DFT results

compound  symmetry  method  result
tetragonal BaLa2Mn2O7  I4/mmm  r²SCAN+U  barium electric field gradient (Vzz) 7.84 ×10²¹ V/m²; ηQ(Ba) 0.00; absolute value of eQV_zz/h at the barium nucleus 44.7 MHz; highest NQR transition frequency for Ba 22.4 MHz; lanthanum electric field gradient (Vzz) -15.7 ×10²¹ V/m²; ηQ(La) 0.00
trigonal AgSeF6  P312  r²SCAN  silver electric field gradient (Vzz) -2.81 ×10²¹ V/m²; ηQ(Ag) 0.00; selenium electric field gradient (Vzz) 0.16 ×10²¹ V/m²; ηQ(Se) 0.00; fluorine electric field gradient (Vzz) 20.7 ×10²¹ V/m²; ηQ(F) 0.10